DFT results

According to r²SCAN+D3(BJ), Sn₇GeAs₈Se₈ (space group P2, No. 3) has a shortest As nearest-neighbour distance of 2.450 Å and a d_max from As to its first coordination shell of 2.661 Å.
At the r2SCAN meta-GGA level, In₂GaAsPSb (space group Cm, No. 8) shows a shortest As nearest-neighbour distance of 2.521 Å and a d_max from As to its first coordination shell of 2.651 Å.
At the r2SCAN meta-GGA level, InGa₂AlN₂As₂ (space group Pm, No. 6) shows a shortest As nearest-neighbour distance of 2.342 Å and a d_max from As to its first coordination shell of 2.520 Å.
At the r2SCAN meta-GGA level, LuScAs₂O₈ (space group I4̄m2, No. 119) (+3% shear strain between [001] and [100]) (remark: doubtful: two programs disagree under PBEsol) shows a shortest As nearest-neighbour distance of 1.676 Å and a d_max from As to its first coordination shell of 1.693 Å.